First-principles data

Crystal; Space group; Case; Method; Remark; Result
F at the Cu(111)/C-terminated 3C-SiC(-1-1-1) coincidence interface; -; one solute atom per 0.72 nm², matched at 13:9 surface cells, rotated by 13.9°, SiC strained by -1.4% and -1.4%; r2SCAN; "this method missed its lab check; an idealized interface, with no sites tried inside the SiC; includes a transfer of charge that parted faces wouldn't have"; "Rice-Wang change in the work of separation per solute atom (negative if embrittling) (solute on the SiC fracture surface) -1.88 eV; change in the work of separation per area (solute on the SiC fracture surface) -0.42 J/m²"
CHCCHCCF2 adsorbed on the Al/Cu-terminated (101) surface of θ-CuAl2; -; -; detailed balance with unit sticking on r2SCAN+rVV10//rev-vdW-DF2; the same calculation in rev-vdW-DF2 missed its lab check on binding energies; "log10 of the desorption rate constant in s⁻¹ (200 °C) -15.6; log10 of the desorption rate constant in s⁻¹ (300 °C) -9.4; log10 of the desorption rate constant in s⁻¹ (400 °C) -5.0"
LuAlSi; Cmcm; -; r2SCAN; not checked against measurements; "squared Drude plasma energy (along a) 29.3 eV²; squared Drude plasma energy (along b) 11.6 eV²; squared Drude plasma energy (along c) 20.7 eV²"
one Ag atom inserted into an a-C:H network containing 36% hydrogen; -; Fermi level at mid-gap; r2SCAN; "not checked against measurements; the glass is a bond-switching model; charge or spin leaves the guest in some cells"; most stable charge state 0.00 e